Within RPBE, the asymmetric 80° grain boundary (-8 5 3 1)/(1 3 -4 -11) in hcp Ru (remark: not checked against measurements) is found to have a grain boundary energy of 1.6 J/m². an asymmetric tilt grain boundary in fcc Cu with tilt axis [110], θ = 78.6° and GB planes (0 0 1)/(7̄ 7 2) was studied in RPBE (remark: not checked against measurements; a lower structure may exist; may depend on the cell's size), where its grain boundary energy equals 0.55 J/m².